Within BEEF-vdW, cubic Ag₃TlHfS₄ (P-43m, cubic) is found to have a bulk modulus of 28 GPa.